With HSE06 without dispersion (on r2SCAN+U+rVV10's structures), we obtain for MnH4P2O6 in C2/c (scheme: MBD-FI, parts: layers) an exfoliation energy (HSE06, no vdW correction) of -3.1 meV/Å².
With r2SCAN, we obtain for Pa2Ni9P in Immm a magnetic moment of 0.00 μB/atom.